Calculated properties

1. BiTeF [P3m1]: rev-vdW-DF2 elastic constant C13 26.61 GPa, elastic constant C33 24.81 GPa, elastic constant C44 14.19 GPa, median of the optical transition energies 3.267 eV, ν_VRH 0.301
2. ordered Sn₀.₂Si₀.₈C [P3m1]: GFN1-xTB (tight binding) elastic constant C13 82.57 GPa, elastic constant C33 419.4 GPa, elastic constant C44 93.29 GPa, ν_VRH 0.246, Vickers hardness H_V from an empirical formula 18.39 GPa, polycrystalline longitudinal elastic wave velocity v_l 9.340 km/s